HP-bismuth oxide / HSE / calculated electronic band gap 2.73 eV; vs measured: Bi2O3 (phase not stated): band gap 2.8 eV (n-type electrode)
Mg4SSeTe2 in P3m1 / MACE-MPA-0 (machine-learned potential) / formation energy per atom -1.08 eV per atom
magnesium aluminate spinel in No. 227, under uniaxial strain of +1.2% in the [111] direction / GGA-PBEsol / strain energy 1.450 meV atom⁻¹ / axial stress under uniaxial loading (tensile positive) 4.076 GPa
BaZnS2 in No. 166 / evGW0@r²SCAN / calculated electronic band gap 4.78 eV
ordered Sn0.25Ge0.5Si0.25S2 in No. 81 / GGA-PBEsol (remark: without LO-TO splitting) / highest Γ-point phonon frequency 528 cm-1
TiTa3C2 in No. 156 / HSE / calculated electronic band gap 0.00 eV
SrAuIn2Ge in I4mm / RPA@r²SCAN / formation energy per atom -0.48 eV per atom
CdBe3Te4 in No. 25 / GW (G0W0@HSE06) / calculated electronic band gap 2.84 eV
Ti3Pt3GeSi2 in Imm2 / sX-LDA / calculated lowest direct band-gap energy E_dir 1.255 eV
Ta4MoPd in No. 123 / GGA-PBEsol / wavenumber of the lowest-lying optical phonon at the Brillouin zone centre (negative if imaginary) 75.98 cm-1
Zn2GeO4 in I-42m / vdW-DF / calculated electronic band gap 2.09 eV; vs measured: Zn2GeO4 (willemite, R-3): band gap 4.6 eV
NbZrCN in No. 160 / GGA-PBEsol / wavenumber of the lowest-lying optical phonon at the Brillouin zone centre (negative if imaginary) 157.9 cm-1
ordered ZnS0.25Se0.25Te0.5 in No. 156 / r²SCAN / mass per unit volume 5.256 g/cc / mean nearest-neighbor separation 2.480 Å / lattice constant a 4.118 Å / c lattice constant 13.51 Å / mean distance between the zinc site and the 4 closest atoms 2.529 Å
W2VC3 in No. 8 / GGA-PBEsol / bulk modulus K 369 GPa
Sc6Sn2C in No. 225 / r²SCAN / bulk modulus K 81 GPa
ZrAgZn2 in Fm-3m / PET-OMat-S (machine-learned potential) / wavenumber of the lowest-lying optical phonon at the Brillouin zone centre (negative if imaginary) 117.6 cm-1
CsRbCaCl4 in I4mm, +2.4% biaxial strain in the (001) plane / HSE / calculated lowest direct band-gap energy E_dir 6.323 eV
KAlSiO4 in I-4, +3.6% biaxial strain in the (110) plane, other dimensions held / r²SCAN / low-frequency dielectric constant 6.7
ZrOHI in R-3m / MACE-MPA-0+D3(BJ) (machine-learned potential) / volume 15.5 Å3/atom
Sc6InGa2S3 in No. 12 / HSE / average DOS within approximately ±0.4 eV of the Fermi level 0.361 states/eV per atom
Ru2PtNi in No. 65 / HSE / average DOS within approximately ±0.2 eV of the Fermi level 0.869 states/eV per atom / Fermi-surface average of vF 5.596 10⁵ m/s / Hill shear modulus 153.8 GPa / isotropic Young's modulus in the Voigt–Reuss–Hill (VRH) scheme 394.4 GPa / ν_VRH 0.282 / longitudinal wave velocity of the polycrystalline aggregate 5.930 km s⁻¹
In2AlBAs4 in Amm2, +2.25% biaxial strain in the (001) plane / r²SCAN / volume 23.5 Å3/atom
Nb2NiAl3 in No. 194 / OFR2 / volume 14.6 Å3/atom
Ir2SbAsSe2 in No. 4, under uniaxial strain of -2.25% in the [001] direction / r²SCAN0 / calculated electronic band gap 2.57 eV
KAg2PSe4 in No. 121, in the unit cell of KAg2PS4 / r²SCAN (remark: without LO-TO splitting) / highest Γ-point phonon frequency 455 cm-1
SnS2 (tin disulfide) in No. 227, under uniaxial strain of -2.4% in the [001] direction / GGA-PBEsol / volume 23.0 Å3/atom
BiGaF6 in No. 148, biaxial ε∥ = -1%, (11-20) plane / r²SCAN / wavenumber of the lowest-lying optical phonon at the Brillouin zone centre (negative if imaginary) 104.0 cm-1
Li5PS in No. 123 / SOGGA / bulk modulus K 45 GPa
AgCuAl2Se4 in I-42m / GGA-PBEsol / directional harmonic mean hole mass ⟨1/mh*⟩⁻¹ 0.252 m_e / Hill shear modulus 22.17 GPa / isotropic Young's modulus in the Voigt–Reuss–Hill (VRH) scheme 60.00 GPa / C11 86.70 GPa / C12 60.70 GPa
AgGa2AsTe2 in I-4m2 / r²SCAN (remark: without LO-TO splitting) / highest Γ-point phonon frequency 248 cm-1
ordered Mg0.5Zn0.5Se in No. 166 / SG4 / formation energy per atom -0.79 eV per atom
MgWSe4 in No. 13 / LDA / wavenumber of the lowest-lying optical phonon at the Brillouin zone centre (negative if imaginary) 32.95 cm-1